Computed values

Y5In3 (Cmmm) by r²SCAN → enthalpy of formation -0.46 eV/atom
Al2Mo5Ti (No. 115) by r²SCAN → enthalpy of formation -0.28 eV/atom
Ca2MgPd2 (No. 127) by r²SCAN → enthalpy of formation -0.59 eV/atom
Cr4GaV (No. 12) by r²SCAN → enthalpy of formation -0.06 eV/atom
BeRu2V (No. 123) by r²SCAN → enthalpy of formation -0.41 eV/atom
AlBaIn2Zn (No. 119) by r²SCAN → enthalpy of formation -0.38 eV/atom
NiRu3P8 (P2/m) by r²SCAN → enthalpy of formation -0.59 eV/atom
AuCa2NSr (No. 123) by r²SCAN → enthalpy of formation -0.77 eV/atom